Compound, Space group, System, Functional, Remark, ⁹¹Zr anisotropic hyperfine coupling constant b (A∥ = a + 2b) [MHz]
monoclinic ZrO2, P21/c, "Ti dopant on a Zr site, charge +2, spin 1, about C1 symmetry, nucleus: Zr with 7 O at 2.02 to 2.33 Å, 2.33 Å from the atom with the most spin", r2SCAN on HSE06 geometries, "hardly checked against measurements for such a metal; a lower, rearranged state exists; the isotropic part lacks core polarization; in a test radical the isotropic part was over 25% off the all-electron value", -0.18